Computed values

BEEF-vdW on rescaled rev-vdW-DF2 geometries gives subsurface interstitial P under the Al/Ir-terminated IrAl(110) surface (2.0 P atoms/nm², most stable site 2.15 to 4.3 Å deep) (remark: the same calculation in rev-vdW-DF2 missed its lab check on pure metals; a whole plane shifted sideways, so it may depend on the slab's size; metastable, as a structure with a displaced host atom lies lower) a phosphorus absorption energy (gas reference: PH3 minus 3/2 H2, negative for exothermic uptake) of 4.95 eV and an energy relative to the P adatom of 5.88 eV.

r2SCAN+rVV10 on rescaled rev-vdW-DF2 geometries predicts that atomic chlorine incorporated interstitially just below the Si-terminated (111) facet of C54 TiSi2 (axes a < b < c, 1.5 Cl atoms/nm², most stable site 2.15 to 4.3 Å deep) (remark: the same calculation in rev-vdW-DF2 missed its lab check on pure metals; the clean surface is partly reconstructed; metastable, as a structure with a displaced host atom lies over 1 eV lower) has a formation energy of absorbed chlorine from HCl(g) with ½ H2(g) as byproduct (negative means exothermic) of 4.18 eV and an energy relative to the Cl adatom of 5.18 eV.

r2SCAN+rVV10 on rescaled rev-vdW-DF2 geometries predicts that interstitial B in the Ru(0001) subsurface (1.7 B/nm², most stable site at depth ≤ 2.15 Å) (remark: the same calculation in rev-vdW-DF2 missed its lab check on pure metals) has a boron absorption energy (gas reference: BH3 minus 3/2 H2, negative for exothermic uptake) of -0.35 eV and an energy relative to the B adatom of 0.80 eV.

rev-vdW-DF2 gives subsurface H_i beneath Ni/Si-terminated NiSi(111) (axes b < a < c, 1.3 H atoms/nm², most stable site up to 2.15 Å deep) (remark: this method missed its lab check on pure metals) a dissociative absorption energy of gaseous H2 per H atom (negative for exothermic uptake) of 0.65 eV and an energy relative to the H adatom of 1.27 eV.

BEEF-vdW on rescaled rev-vdW-DF2 geometries gives subsurface F_i beneath Al/Sc-terminated Al3Sc(111) (1.1 F/nm², most stable site at depth ≤ 2.15 Å) (remark: the same calculation in rev-vdW-DF2 missed its lab check on pure metals) a formation energy of absorbed fluorine from HF(g) with ½ H2(g) as byproduct (negative means exothermic) of 0.25 eV and an energy relative to the F adatom of 2.02 eV.

RPBE on rescaled rev-vdW-DF2 geometries gives interstitial C in the Ir(100) subsurface (C coverage of 1.7 atoms/nm², most favorable site 2.15 to 4.3 Å beneath the surface) (remark: the same calculation in rev-vdW-DF2 missed its lab check on pure metals; the real surface reconstructs, unlike this one) a C incorporation energy referenced to gaseous CH4 minus 2 H2 (negative means exothermic) of 3.67 eV and an energy relative to the C adatom of 2.43 eV.

r2SCAN+rVV10 on rescaled rev-vdW-DF2 geometries predicts that subsurface S_i in RuAl(100) (Al termination) (1.4 S/nm², most stable site at depth ≤ 2.15 Å) (remark: the same calculation in rev-vdW-DF2 missed its lab check on pure metals; a host atom moved far off its site; metastable, as a structure with a displaced host atom lies over 1 eV lower) has an absorption energy (S referenced to gas-phase H2S − H2, negative = exothermic) of 2.55 eV and an energy relative to the S adatom of 4.45 eV.

RPBE on rescaled rev-vdW-DF2 geometries gives interstitial H in the Cu(111) subsurface (H coverage of 2.0 atoms/nm², most favorable site 2.15 to 4.3 Å beneath the surface) (remark: the same calculation in rev-vdW-DF2 missed its lab check on pure metals) a dissociative absorption energy of gaseous H2 per H atom (negative for exothermic uptake) of 0.60 eV and an energy relative to the H adatom of 0.67 eV.

RPBE on rescaled rev-vdW-DF2 geometries gives subsurface interstitial C under the W(110) surface (1.8 C atoms/nm², most stable site 2.15 to 4.3 Å deep) (remark: the same calculation in rev-vdW-DF2 missed its lab check on pure metals) a C incorporation energy referenced to gaseous CH4 minus 2 H2 (negative means exothermic) of 3.22 eV and an energy relative to the C adatom of 2.07 eV.

rev-vdW-DF2 predicts that interstitial O in the Rh(110) subsurface (1.6 O/nm², most stable site at depth ≤ 2.15 Å) (remark: this method missed its lab check on pure metals) has an absorption energy (O referenced to gas-phase H2O − H2, negative = exothermic) of 3.20 eV and an energy relative to the O adatom of 3.09 eV.

BEEF-vdW on rescaled rev-vdW-DF2 geometries predicts that fluorine interstitial in the subsurface region of tetragonal WSi2(112) (Si-terminated) (1.2 F/nm², most stable site at depth ≤ 2.15 Å) (remark: the same calculation in rev-vdW-DF2 missed its lab check on pure metals) has a formation energy of absorbed fluorine from HF(g) with ½ H2(g) as byproduct (negative means exothermic) of 2.53 eV and an energy relative to the F adatom of 4.36 eV.

rev-vdW-DF2 predicts that interstitial B in the Al(111) subsurface (B coverage of 2.0 atoms/nm², most favorable site 2.15 to 4.3 Å beneath the surface) (remark: this method missed its lab check on pure metals) has a boron absorption energy (gas reference: BH3 minus 3/2 H2, negative for exothermic uptake) of 0.01 eV.

rev-vdW-DF2 gives subsurface interstitial Si under the Al-terminated Al3Ta(110) surface (1.4 Si atoms/nm², most stable site 2.15 to 5 Å deep) (remark: this method missed its lab check on pure metals; metastable, as a structure with a displaced host atom lies over 1 eV lower) an absorption energy (Si taken from solid Si, negative if exothermic) of 3.24 eV.

RPBE on rescaled rev-vdW-DF2 geometries gives subsurface C_i in CoSi2(111) (Si termination) (2.0 C/nm², most stable site at depth ≤ 2.58 Å) (remark: the same calculation in rev-vdW-DF2 missed its lab check on pure metals; the thin clean slab is slightly more stable with its upper planes slid) a C incorporation energy referenced to gaseous CH4 minus 2 H2 (negative means exothermic) of 3.26 eV and an energy relative to the C adatom of -0.25 eV.

RPBE on rescaled rev-vdW-DF2 geometries predicts that subsurface C_i in NiSi2(111) (Si termination) (2.0 C/nm², most stable site at depth ≤ 2.58 Å) (remark: the same calculation in rev-vdW-DF2 missed its lab check on pure metals) has a C incorporation energy referenced to gaseous CH4 minus 2 H2 (negative means exothermic) of 4.13 eV and an energy relative to the C adatom of 0.49 eV.

BEEF-vdW on rescaled rev-vdW-DF2 geometries gives interstitial Si in the Mo(111) subsurface (Si coverage of 1.9 atoms/nm², most favorable site 2.15 to 4.3 Å beneath the surface) (remark: the same calculation in rev-vdW-DF2 missed its lab check on pure metals) an absorption energy (Si taken from solid Si, negative if exothermic) of 4.59 eV and an energy relative to the Si adatom of 6.15 eV.

r2SCAN+rVV10 on rescaled rev-vdW-DF2 geometries gives interstitial C in the Pd(111) subsurface (1.7 C/nm², most stable site at depth ≤ 2.15 Å) (remark: the same calculation in rev-vdW-DF2 missed its lab check on pure metals) a C incorporation energy referenced to gaseous CH4 minus 2 H2 (negative means exothermic) of 1.26 eV and an energy relative to the C adatom of -0.68 eV.

RPBE on rescaled rev-vdW-DF2 geometries gives subsurface interstitial O under the Co/Si-terminated CoSi(100) surface (1.3 O atoms/nm², most stable site 2.15 to 4.3 Å deep) (remark: the same calculation in rev-vdW-DF2 missed its lab check on pure metals; the clean slab may be magnetic) an absorption energy (O referenced to gas-phase H2O − H2, negative = exothermic) of 3.43 eV.

RPBE on rescaled rev-vdW-DF2 geometries predicts that subsurface Si_i beneath Al/Ni-terminated NiAl(110) (Si coverage of 1.4 atoms/nm², most favorable site 2.15 to 4.3 Å beneath the surface) (remark: the same calculation in rev-vdW-DF2 missed its lab check on pure metals; metastable, as a structure with a displaced host atom lies over 1 eV lower) has an absorption energy (Si taken from solid Si, negative if exothermic) of 3.96 eV and an energy relative to the Si adatom of 3.67 eV.

r2SCAN+rVV10 on rescaled rev-vdW-DF2 geometries predicts that subsurface N_i in ZrSi2(021) (Si termination) (axes c < a < b, 1.6 N atoms/nm², most stable site up to 2.58 Å deep) (remark: the same calculation in rev-vdW-DF2 missed its lab check on pure metals; a host atom moved far off its site) has a nitrogen absorption energy (gas reference: NH3 minus 3/2 H2, negative for exothermic uptake) of 1.02 eV and an energy relative to the N adatom of 1.21 eV.